DFT results

| crystal | space group | method | refractive index at 589 nm nearly normal to the ab plane | principal refractive index at 589 nm (6° from a) | real part of the refractive index for E ∥ b at 589 nm |
|---|---|---|---|---|---|
| NaInAs2O7 | C2/c | r2SCAN shifted to the HSE06 gap | 1.73 | 1.75 | 1.76 |